(010)-oriented MgCu2In2S5 surface (Cm, #8), 5.9 Å thick film / PBEsol / surface energy γ: 0.63 J m-2